Simulation summary

Hf1 N2 Ti2(010) (Immm, no. 71), d_slab = 8.2 Å / BEEF-vdW (remark: doubtful: it includes the strain energy of another functional's geometry) / specific surface energy: 1.82 J/m^2
Hf2ZrTi3Sn3 (Amm2) / r2SCAN / mean bond length at the Hf site for 11-fold coordination: 3.117 Å
Pd5 Sc1 Te1 (P4/mmm, no. 123), neutral missing scandium atom, cell size N_atoms = 28 / OFR2 / DOS near EF (about ±0.4 eV): 0.357 states/eV per atom
Co2 Ni1 Rh1(11-20) (P3m1, no. 156), d_slab = 5.1 Å / HSE06 / DOS near EF (about ±0.2 eV): 0.322 states/eV per atom / near-EF spin polarization: -14.77 % / largest single-site spin moment (m_max): 2.218 Bohr magnetons
Ba2 O5 Sc2 (Ima2, no. 46), neutral copper interstitial defect, cell size N_atoms = 36 / r2SCAN / M_tot per cell: 1 Bohr magnetons / largest single-site spin moment (m_max): 0.083 Bohr magnetons
Pd2PtGe2 (Cmc21), (010) surface, 13.6 Å film / HSE06 / DOS near EF (about ±0.2 eV): 0.180 states/eV per atom
cubic BaF2 (Fm-3m), (110) surface, 6.5 Å film / HSE06 / specific surface energy: 0.46 J/m^2; vs experiment: BaF2 (Fm-3m): surface energy 0.28 J/m² (experimental)
Ni4 Pd3 Pt1 Sn8 (I4mm, no. 107) / r2SCAN / calculated electronic band gap: 0.00 eV
Ba1 Bi1 Li1 (P6_3/mmc, no. 194), sulfur-for-bismuth substitution, 1 out of 8 / LDA (remark: doubtful: it includes the strain energy of another functional's geometry) / substitution energy E_sub: -0.93 eV
Ag1 B1 Ge1 O4 (I-4, no. 82), neutral missing germanium atom, vs. pure elements, 28 atoms/cell / PBEsol (remark: doubtful) / formation energy E_f: 7.36 eV
Au1 Sc1 Si1(11-20) (P-6m2, no. 187), d_slab = 6.3 Å / r2SCAN / DOS near EF (about ±0.2 eV): 0.455 states/eV per atom
Ga1 Mg6 Zn1 (Fmmm, no. 69), tin-for-magnesium substitution (next to 2 Ga, 8 Mg and 2 Zn), 1 out of 24 / optB88-vdW / DOS near EF (about ±0.4 eV): 0.387 states/eV per atom